Calculations on rocksalt TiC (Fm-3m) with r2SCAN meta-GGA yield a −ΔE_rxn with solid Ni of 0.00 eV per Ni atom and a relative mass increase Δm/m0 for the first Ni uptake step of 0.0 %.
With r²SCAN+rVV10, we obtain for C2221 Y3TaO7(100) on Fm-3m PbSe(110) an interfacial work of separation of 0.793 J/m², a shortest nearest-neighbour distance across the interface of 2.17 Å and an interface dipole of -1.79 eV.